DFT results

1. LiAg3Lu4Te8 in P-3m1: HSE06 (remark: doubtful: the cell may not be fully relaxed) energy of mixing from LiLuTe2 and AgLuTe2 in the P-3m1 structure 1.715 meV/atom